Computed values

Co–Pd pair (neutral atoms, isolated), lowest-energy state found, with respect to the isolated atoms by scalar-relativistic MP2 (remark: not checked against measurements; less sure, as one determinant describes the pair poorly) => interaction energy (1.5 Å apart) 9.922 eV, interaction energy (1.6 Å apart) 5.687 eV